DFT results

r²SCAN+rVV10 run on NbMo2Se4S2 in R3m finished: minimum Nb–S interatomic distance = 2.48 Å, minimum Mo–Se interatomic distance = 2.53 Å
r2SCAN run on Ti2PdZn3 in Cmmm finished: minimum Pd–Zn interatomic distance = 2.64 Å, minimum Ti–Zn interatomic distance = 2.70 Å